Crystal & Symmetry & Method & Result \\
\hline
HfTi2Ga2 & P4/mbm & DFT-r2SCAN & states at Fermi level with spin-orbit coupling 0.75 per eV per atom \\
Si1 Ta2 Ti1 & Cmcm, #63 & DFT-r2SCAN & states at Fermi level with spin-orbit coupling 0.61 per eV per atom; cohesive energy with spin-orbit coupling 6.50 eV/atom \\
Ir1 La1 Sn3 & Pmn2$_1$, #31 & DFT-r2SCAN & states at Fermi level with spin-orbit coupling 0.32 per eV per atom \\
Na4AuPu3S8 & C2/m & DFT-r2SCAN & states at Fermi level with spin-orbit coupling 0.47 per eV per atom \\
Hf4 In1 Zn3 & Pmmm, #47 & DFT-r2SCAN & states at Fermi level with spin-orbit coupling 0.65 per eV per atom \\
Fe3 Ir6 Rh1 & P2$_1$/m, #11 & DFT-r2SCAN & states at Fermi level with spin-orbit coupling 0.75 per eV per atom; cohesive energy with spin-orbit coupling 5.84 eV/atom \\
C2 Nb4 S1 Sb1 & P-6m2, #187 & DFT-r2SCAN & states at Fermi level with spin-orbit coupling 0.45 per eV per atom \\
Ru5 Sc2 Si2 Ta1 & P4/mbm, #127 & DFT-r2SCAN & states at Fermi level with spin-orbit coupling 0.39 per eV per atom; cohesive energy with spin-orbit coupling 6.30 eV/atom \\